Computed values

We ran PBEsol ΔSCF on r2SCAN+rVV10 geometries on a surface Si atom (bonded to 3 Si, and to F of the adsorbate; 5.4 Å below the adsorbate-free surface's top heavy atom) beside reacted F2 (split into 2 × F (on Si)) on Cl/Si(111) (1 ML, one Cl on each top Si) (coverage 0.87 per nm²) (remark: other products may be lower) and found that its Si 2p3/2 core ionization energy (relative to the vacuum level of the surface with no adsorbate, calibrated using one experimental peak) is 106.18 eV and its Si 2p3/2 BE shift from the substrate signal is 1.04 eV.
When a surface Si atom (bonded to 3 N, and to Cl of the adsorbate; 0.3 Å above the adsorbate-free surface's top heavy atom) beside intact adsorbed SiMe3Cl on clean β-Si₃N₄(101̄0) surface (coverage 0.76 per nm²) is calculated with PBEsol ΔSCF on r2SCAN+rVV10 geometries (remark: its lab check passed, but had no case like this; at best metastable, as a reacted form is lower), the Si 2p3/2 core ionization energy (relative to the vacuum level of the surface with no adsorbate, calibrated using one experimental peak) is 108.07 eV and the Si 2p3/2 BE shift from the substrate signal is 0.80 eV.
When a surface Si atom (bonded to 2 Si and Ge, and to F of the adsorbate; 0.5 Å below the adsorbate-free surface's top heavy atom) beside reacted SF6 (split into F3S (on Ge), F (on Ge) and 2 × F (on Si)) on bare Si0.5Ge0.5(100), with buckled dimers (p(2×2)) (coverage 0.82 per nm²) is calculated with HSE06 ΔSCF on r2SCAN+rVV10 geometries (remark: its lab check passed, but had no case like this; one random arrangement of the alloy; other products may be lower), the Si 2p3/2 core ionization energy (relative to the vacuum level of the surface with no adsorbate, calibrated using one experimental peak) is 105.30 eV and the Si 2p3/2 BE shift from the substrate signal is 1.08 eV.